Calculated properties

Q: What does r²SCAN give for Sn on Si's site in diamond cubic Si (Fd-3m) (charge 0) (remark: such values missed their lab check; one k-point can split like atoms by about 0.3 eV; the frozen core may make Si's shifts 10 to 20% too large)?
A: The average change in silicon 2p binding energy from its perfect-crystal value for 4 atoms 2.5 Å from the defect center (initial-state approximation) is -0.10 eV, the average change in silicon 2p binding energy from its perfect-crystal value for 11 atoms 3.9 Å from the defect center (initial-state approximation) is -0.01 eV and the average change in silicon 2p binding energy from its perfect-crystal value for 4 atoms 4.5 Å from the defect center (initial-state approximation) is 0.03 eV.